Simulation summary

Task: estimate the LDA result for a (11-20)-oriented surface of trigonal ordered In0.5Ga0.5N (P3m1, No. 156) (6.6 Å film).
Answer: ⟨dNN⟩ 1.922 angstrom, slab thickness d between the centres of the outermost atoms 5.264 angstrom and closest atom–atom distance 1.830 angstrom

Q: What does PBE give for the (110) surface of rock-salt HfC (Fm-3m) (9.9 Å film)?
A: The ⟨dNN⟩ is 2.229 angstrom, the slab thickness d between the centres of the outermost atoms is 8.072 angstrom and the closest atom–atom distance is 2.175 angstrom.

Q: What does PBE give for a (0 0 1)-oriented surface of cubic CuS2 (Pa-3, No. 205) (5.8 Å film)?
A: The ⟨dNN⟩ is 2.167 angstrom, the slab thickness d between the centres of the outermost atoms is 4.146 angstrom and the closest atom–atom distance is 2.057 angstrom.

Q: What does PBE+D3(BJ) give for a free-standing 2D crystal of monoclinic TaSnSe4 (P2/m, No. 10) (2 layers)?
A: The ⟨dNN⟩ is 2.611 angstrom, the thickness t measured between outermost atomic centres is 9.121 angstrom and the avg. interlayer spacing is 5.952 angstrom.